Simulation summary

1. Cu [Fm-3m], Ag-O pair (Ag on Cu's site and interstitial O), 108-site supercell, 4.03 Å apart, sharing 1 host neighbour, O beside 6 Cu: RPBE on rescaled r2SCAN geometries (remark: not checked against measurements) binding energy of the complex (positive if association is favoured) 0.007 eV